DFT results

free pair of neutral indium and tungsten atoms, lowest state found, referenced to the free atoms / scalar-relativistic LDA (remark: not checked against measurements; lacks spin-orbit coupling, which matters here) / potential energy of interaction with the atoms 1.1 Å apart 172.4 eV / potential energy of interaction with the atoms 1.2 Å apart 112.6 eV / potential energy of interaction with the atoms 1.3 Å apart 74.06 eV / potential energy of interaction with the atoms 1.4 Å apart 48.31 eV / potential energy of interaction with the atoms 1.5 Å apart 31.31 eV / potential energy of interaction with the atoms 1.6 Å apart 20.08 eV
free pair of neutral helium and lanthanum atoms, lowest state found, referenced to the free atoms / scalar-relativistic MP2 (remark: not checked against measurements) / potential energy of interaction with the atoms 0.1 Å apart 7567.8 eV / potential energy of interaction with the atoms 0.125 Å apart 5247.5 eV / potential energy of interaction with the atoms 0.15 Å apart 3847.7 eV / potential energy of interaction with the atoms 0.2 Å apart 2284.4 eV / potential energy of interaction with the atoms 0.25 Å apart 1449.9 eV / potential energy of interaction with the atoms 0.3 Å apart 964.9 eV